DFT results

At the rVV10 level, PbBiO$_2$F in No. 11 (remark: doubtful) shows an orientationally averaged effective hole mass (harmonic average) of 1.906 mₑ.

According to r2SCAN+D4, the S$_\text{O}$ defect (site 4 of 4) in LaBiO$_4$ in No. 14 (on 1 of 16 sublattice sites) has a ΔE$_{sub}$ of 2.3 eV.